Simulation summary

* Sn4AsSe3 [Pm-3m], spin-orbit: if heavy: Eliashberg theory (on r2SCAN's linear response, with PBEsol's spin-orbit correction) coherence length without defects in r2SCAN, with any correction for spin-orbit coupling 32 nm, spread of the superconducting gap over the Fermi surface in r2SCAN, with any correction for spin-orbit coupling 37 %, product of λ and the phonons' mean square energy in r2SCAN, with any correction for spin-orbit coupling 109 meV²
* HfTi4N5 [I4/m], spin-orbit: if heavy: Eliashberg theory (on r2SCAN's linear response, with PBEsol's spin-orbit correction) coherence length without defects in r2SCAN, with any correction for spin-orbit coupling 35 nm, spread of the superconducting gap over the Fermi surface in r2SCAN, with any correction for spin-orbit coupling 37 %, product of λ and the phonons' mean square energy in r2SCAN, with any correction for spin-orbit coupling 1231 meV²
* HfTiN2 [Fd-3m]: Eliashberg theory (on r2SCAN's linear response, with PBEsol's spin-orbit correction) coherence length without defects in r2SCAN, with any correction for spin-orbit coupling 39 nm, product of λ and the phonons' mean square energy in r2SCAN, with any correction for spin-orbit coupling 1142 meV², logarithmic mean energy of the phonons that couple in r2SCAN, with any correction for spin-orbit coupling 27.1 meV
* Ta3Nb3Sn2 [Pmm2]: Eliashberg theory (on r2SCAN's linear response, with PBEsol's spin-orbit correction) coherence length without defects in r2SCAN, with any correction for spin-orbit coupling 7 nm, product of λ and the phonons' mean square energy in r2SCAN, with any correction for spin-orbit coupling 323 meV², logarithmic mean energy of the phonons that couple 11.5 meV
* TlPb2 [P-3m1], spin-orbit: if heavy: Eliashberg theory (on r2SCAN's linear response, with PBEsol's spin-orbit correction) coherence length without defects in r2SCAN, with any correction for spin-orbit coupling 45 nm, spread of the superconducting gap over the Fermi surface in r2SCAN, with any correction for spin-orbit coupling 28 %, product of λ and the phonons' mean square energy in r2SCAN, with any correction for spin-orbit coupling 46 meV²
* LuSn3 [Cmcm], spin-orbit: if heavy: Eliashberg theory (on r2SCAN's linear response, with PBEsol's spin-orbit correction) coherence length without defects in r2SCAN, with any correction for spin-orbit coupling 3775 nm, product of λ and the phonons' mean square energy in r2SCAN, with any correction for spin-orbit coupling 63 meV²